DFT results

monoclinic Hg2CdSe3 (Cc), temperature: 300 / HSE / lattice thermal conductivity in its best direction at 300 K by the Boltzmann equation in HSE06: 0.91 W/(m K) / mean lattice thermal conductivity with one isotope of each element at 300 K by the Boltzmann equation in HSE06: 0.86 W/(m K) / share of the heat-carrying phonons' scattering that is by four-phonon collisions at 300 K by the Boltzmann equation in HSE06: 34.0 % / free path beyond which half of the heat is carried at 300 K by the Boltzmann equation in HSE06: 39.5 nm / lattice thermal conductivity along a at 300 K by the Boltzmann equation in HSE06: 0.91 W/(m K) / lattice thermal conductivity along b at 300 K by the Boltzmann equation in HSE06: 0.79 W/(m K)
tetragonal Li2HgGeO4 (I-42m) / r²SCAN / calculated least direct gap: 2.03 eV
antiperovskite Sc3AlC / r²SCAN, quasi-harmonic to first order / mean linear thermal expansion at 300 K by r2SCAN: 7.42 10⁻⁶/K / mean linear thermal expansion from 300 to 1000 K by r2SCAN: 8.4 10⁻⁶/K / mean Grüneisen parameter at 300 K by r2SCAN: 1.19 / thermal pressure coefficient at 300 K by r2SCAN: 2.31 MPa/K
Zn2Al2S5 (C2) / HSE / calculated least direct gap: 4.05 eV / density: 3.03 g/cm³ / energy above competing phases: 31 meV/atom
CdGa4As4Se (R3m) / r²SCAN / density: 5.37 g/cm³ / energy above competing phases: 24 meV/atom / cohesive energy: 3.14 eV/atom
trigonal Fe2Si (diiron silicide) (P-3m1) / r²SCAN+rVV10 / volume: 10 Å³ per atom
monoclinic Na3SbO4 (trisodium antimonate) (P2/c) / G0W0 with spin-orbit coupling / calculated band gap: 5.2 eV
trigonal TaCo3Ga2 (P-3m1), (10-10) facet / r²SCAN / work function: 4.6 eV
hexagonal Sr3SbBO3 (P63/mmc), temperature: 300, mass of: Sr, mass: 300.0 / Boltzmann equation in r²SCAN+rVV10, with Sr's mass set to 300 / share of the lattice thermal conductivity that is tunnelling between modes at 300 K by the Boltzmann equation in r2SCAN, with one element's mass changed: 3.26 % / share of the heat-carrying phonons' scattering that is by four-phonon collisions at 300 K by the Boltzmann equation in r2SCAN, with one element's mass changed: 8.4 % / free path beyond which half of the heat is carried at 300 K by the Boltzmann equation in r2SCAN, with one element's mass changed: 44.6 nm / lattice thermal conductivity along a at 300 K by the Boltzmann equation in r2SCAN, with one element's mass changed: 2.78 W/(m K) / lattice thermal conductivity along b at 300 K by the Boltzmann equation in r2SCAN, with one element's mass changed: 2.78 W/(m K) / lattice thermal conductivity along c at 300 K by the Boltzmann equation in r2SCAN, with one element's mass changed: 2.37 W/(m K)
BaSr2O3 (P-3m1) / r²SCANh / calculated band gap: 4.0 eV
orthorhombic AgZnGaTe3 (C2221), temperature: 600, bands: hse06, carriers: holes, doping: 19 / AMSET without the carriers' screening of phonons (r²SCAN's bands fitted to HSE06's, with spin-orbit coupling) / mobility of holes at 600 K by AMSET: 52 cm²/(V s) / mobility of holes at 600 K by AMSET along the second-best axis: 52 cm²/(V s) / share of polar phonons in the pure crystal's scattering of holes at 600 K: 94 % / rate at which polar phonons scatter holes in the pure crystal at 600 K: 60.5 per ps / mobility with 10¹⁹ holes per cm³ at 600 K by AMSET: 40 cm²/(V s) / conductivity with 10¹⁹ holes per cm³ at 600 K by AMSET: 65 S/cm
rhombohedral Cr2Nb2O11 (R-3m) / r²SCAN+U / shear modulus: 31 GPa / Young's modulus: 74 GPa
MgCr2Te4 (Fd-3m) / r²SCAN / largest atomic moment: 3.19 μB / magnetisation: 0.36 T / lead of parallel spins over the best other order: 18 meV per magnetic atom
monoclinic CuNbTe2 (P21/m) / r²SCAN / mean screening shift of Te 3d5/2: 0.54 eV
tetragonal Na2PdH2 (I4/mmm) / r²SCAN / bulk modulus: 30 GPa
rhombohedral Sn2P2S6 (tin hexathiohypodiphosphate) (R-3) / HSE / calculated band gap: 2.1 eV
La2GeCl2 (R-3m), temperature: 300 / r²SCAN+rVV10 / lattice thermal conductivity along c at 300 K by the Boltzmann equation in r2SCAN: 0.88 W/(m K)
rhombohedral Ni6O7 (R-3) / r²SCAN / density: 6.34 g/cm³ / energy above competing phases: 67 meV/atom / cohesive energy: 4.76 eV/atom / states at Fermi level: 0.07 per eV per atom
monoclinic YIn3N4 (Cm) / r²SCAN / density: 6.26 g/cm³ / energy above competing phases: 81 meV/atom / cohesive energy: 4.29 eV/atom
orthorhombic Cs2CrO4 (dicesium chromate) (Pnma) / HSE / calculated least direct gap: 4.68 eV
rhombohedral Dy2GeI2 (R-3m) / HSE06 with spin-orbit coupling where it matters, averaged at 300 K (remark: without spin-orbit coupling) / mean hole mass in HSE06: 0.72 mₑ
2H-AgFeO2 (P63/mmc) / PBEsol+DMFT at 600 K with no U on the anions, paramagnetic, at long wavelengths / long-wave refractive index by DMFT: 2.598
tetragonal ZrSiO4 (zirconium(IV) silicate) (I41/amd), gap: HSE06, wavelength: 589, thickness: 500 / r²SCAN with independent particles and HSE06's gap, at long wavelengths / long-wave refractive index by independent particles: 1.89 / long-wave birefringence by independent particles: 0.057; vs experimental value: refractive index = 1.92 (zircon, at 589 nm, 298 K), size of the birefringence = 0.059 (zircon, at 589 nm, high type)
Zn2HfO4 (C2/m) / r²SCAN / magnetic moment: 0.0 μB per atom